Formula  Symmetry  Case  Functional  Remark  Softest optical mode frequency at q = 0 (negative if unstable) [cm^-1]
In2Ga3As4Sb  R3m  -  GFN1-xTB (tight binding)  -  -25.89
MgAgZn2 intermetallic  P4/mmm  on the lattice of MgPdZn2  HSE  -  116.0
KTaO3  Pm-3m  -  r²SCAN  doubtful: two programs disagree under PBEsol  18.14
Na2WO2F4  C2/m  -  vdW-DF2  -  -95.81
AgCuPbSiTe4  I-4  -  r²SCAN  -  16.49
Hf3Zn2In  P4/mmm  -  PET-OMat-S (machine-learned potential)  -  61.43
TiPSe  Immm  on the lattice of ZrPSe  PET-OMat-S (machine-learned potential)  -  43.52
MoMnFeAl intermetallic  P4mm  +3.6% biaxial strain in the (100) plane, other dimensions held  GGA-PBEsol  -  92.30